Task: estimate the DFT-PBE result for CdMn2ZnSe4 in Pm (+3% biaxial strain in the (100) plane).
Answer: longest Se bond length in the first coordination shell 2.689 Å and lattice strain perpendicular to the (100) planes -2.431 %

Q: What does rigid-ion Morse (force field) give for magnesium aluminate spinel ((001) plane strained biaxially by -1.5%, remaining dimensions unchanged)?
A: The E(ε) − E(0) is 6.097 meV/atom and the average in-plane stress (σ_xx + σ_yy)/2 (tensile > 0) is -7.210 GPa.

Q: What does DFT (LDA) give for Zr₄Al₃C₆ in P6₃/mmc, #194?
A: The theoretical bandgap is 0.0 eV.

Task: estimate the DFT-PBE result for InGa₂Al₃P₆ in Pm, #6 ((010) plane strained biaxially by +1.5%, remaining dimensions unchanged).
Answer: theoretical min. direct gap 1.535 eV

Task: estimate the PET-OMat-S (machine-learned potential) result for LaPt2GeSi in Pmm2 (+3% biaxial strain in the (100) plane).
Answer: E(ε) − E(0) 18.68 meV/atom and average in-plane stress (σ_xx + σ_yy)/2 (tensile > 0) 5.055 GPa

Q: What does RPBE give for HfZr₃C₄ in C2/m, #12 (under biaxial strain of +3% in the (010) plane)?
A: The density of states N(E) averaged over approximately E_F ± 0.2 eV is 0.150 states/eV per atom, the E(ε) − E(0) is 33.91 meV/atom and the average in-plane stress (σ_xx + σ_yy)/2 (tensile > 0) is 13.09 GPa.

Task: estimate the DFT-PBEsol result for W2Ta3 in Fmmm (-1% uniaxial strain along [100]).
Answer: V/N 17 Å3/atom

Task: estimate the DFT-PBE result for PdAg2Cu3Sn2 in Pm.
Answer: shortest Pd–neighbor distance in the first coordination shell 2.797 Å and longest Pd bond length in the first coordination shell 3.066 Å

Q: What does DFT (LDA) give for cubic cesium germanium bromide?
A: The polycrystalline shear modulus in the Voigt-Reuss-Hill approximation is 16.97 GPa, the E_Hill is 42.95 GPa, the C11 is 67.55 GPa, the C12 is 12.04 GPa and the C44 is 12.07 GPa.

Task: estimate the DFT-PBEsol result for a sheet of PbO (+3% uniaxial strain in its plane, at right angles to a shortest lattice vector, other dimensions held).
Answer: ionization potential (IP) 4.6 eV

Task: estimate the DFT-PBE result for Ga₄P₂AsSb in Amm2, #38.
Answer: V/N 24 Å3/atom

Task: estimate the MACE-MPA-0 (machine-learned potential) result for Gd2CoGa4Al4 in P4/mmm.
Answer: polycrystalline shear modulus in the Voigt-Reuss-Hill approximation 58.62 GPa, E_Hill 141.4 GPa, C11 158.4 GPa, C12 32.64 GPa, C13 47.48 GPa and C33 149.1 GPa

Task: estimate the PET-OMat-S (machine-learned potential) result for Ni2In-type Fe₂Ge.
Answer: V/N 12 Å3/atom

Task: estimate the DFT-PBEsol result for Na₂MgSn in P6₃/mmc, #194.
Answer: theoretical bandgap 0.0 eV

Task: estimate the SevenNet-l3i5 (machine-learned potential) result for Pt₂AuSn in Fm3̄m, #225.
Answer: lowest zone-centre optic mode frequency (negative when imaginary) 91.36 1/cm

Task: estimate the optB88-vdW result for TiW₂Ta₂ in Cm, #8.
Answer: theoretical bandgap 0.0 eV